According to PBEsol, CaPb (space group P4/mmm) (r2SCAN structure) (remark: the lattice has imaginary phonons at 295 K in one or more functionals) has a Fermi velocity averaged over the Fermi surface of 11.3 ×10⁵ m/s.
At the PBEsol level, orthorhombic NbSn2 (space group No. 70) (r2SCAN-optimized geometry with lattice parameters a < b < c) shows a Fermi velocity averaged over the Fermi surface of 4.24 ×10⁵ m/s.
According to LAK, orthorhombic Sc5Pd4Si6 (space group No. 71) (r2SCAN-optimized geometry with lattice parameters a < b < c) has a Fermi velocity averaged over the Fermi surface of 3.77 ×10⁵ m/s.
According to r2SCAN + SOC, orthorhombic YAlSi (space group No. 63) (crystal structure from r2SCAN, cell edges a, c, b in order of increasing length) has a Fermi velocity averaged over the Fermi surface of 7.42 ×10⁵ m/s.
At the PBEsol level, tetragonal Zr2Sb (space group No. 139) (geometry optimized at the r²SCAN level) shows a Fermi velocity averaged over the Fermi surface of 4.10 ×10⁵ m/s.
At the HSE06 level, orthorhombic Y2Al (space group No. 62) (crystal structure from r2SCAN, cell edges b, a, c in order of increasing length) shows a Fermi velocity averaged over the Fermi surface of 3.34 ×10⁵ m/s.
At the HSE06 level, hexagonal Zr5NiSb3 (space group No. 193) (geometry optimized at the r²SCAN level) shows a Fermi velocity averaged over the Fermi surface of 4.25 ×10⁵ m/s.
At the r2SCAN + SOC level, tetragonal Li2PdH2 (space group No. 139) (geometry optimized at the r²SCAN level) shows a Fermi velocity averaged over the Fermi surface of 8.00 ×10⁵ m/s.
According to PBEsol, orthorhombic HfCoP (space group No. 62) (crystal structure from r2SCAN, cell edges b, a, c in order of increasing length) has a Fermi velocity averaged over the Fermi surface of 2.56 ×10⁵ m/s.
According to LAK, delafossite palladium cobalt oxide (geometry optimized at the r²SCAN level) has a Fermi velocity averaged over the Fermi surface of 6.92 ×10⁵ m/s.
According to r2SCAN, oP10-chromium tetraboride (at the r2SCAN equilibrium geometry, lattice constants ordered c < a < b) has a Fermi velocity averaged over the Fermi surface of 4.52 ×10⁵ m/s.
At the PBEsol level, hexagonal CaHg2 (space group No. 191) (geometry optimized at the r²SCAN level) shows a Fermi velocity averaged over the Fermi surface of 8.27 ×10⁵ m/s.
According to LAK, hexagonal Mg2Cu3Si (space group No. 194) (geometry optimized at the r²SCAN level) has a Fermi velocity averaged over the Fermi surface of 8.78 ×10⁵ m/s.
According to r2SCAN + SOC, tetragonal ordered PtCd0.5Zn0.5 (space group No. 123) (geometry optimized at the r²SCAN level) has a Fermi velocity averaged over the Fermi surface of 11.5 ×10⁵ m/s.
At the PBEsol level, Y3In5 (space group Cmcm) (r2SCAN structure, axes b < a < c) shows a Fermi velocity averaged over the Fermi surface of 4.57 ×10⁵ m/s.
At the LAK level, orthorhombic titanium diarsenide (space group No. 58) (at the r2SCAN equilibrium geometry, lattice constants ordered c < a < b) shows a Fermi velocity averaged over the Fermi surface of 3.67 ×10⁵ m/s.